First-principles data

Compound, System, Method, Remark, Core-level Ru 3d5/2 binding-energy shift (relative to the substrate's own line) [eV], Initial-state part of the Ru 3d5/2 shift (relative to the substrate's own line) [eV], Final-state (screening) part of the Ru 3d5/2 shift (relative to the substrate's own line) [eV]
bare RuAl(110), "surface Ru atom (bonded to H, 6 Al and 4 Ru, and to 2 Si of the adsorbate; 0.2 Å above the adsorbate-free surface's top heavy atom) beside reacted trisilylamine (split into H4NSi3 (on Al and Ru) and 5 × H (on Ru)), coverage 1.00 per nm²", r2SCAN ΔSCF on r2SCAN+rVV10 geometries, "its lab check passed, but had no case like this; other products may be lower", 0.55, 0.44, 0.11